compound & symmetry & functional & remark & highest zone-center phonon [cm⁻¹] \\
\hline
Hf5Si & R32, #155 & HSE06 & without LO-TO splitting & 319 \\
alpha-ThSi2-type lanthanum disilicide & - & r²SCAN & without LO-TO splitting & 418 \\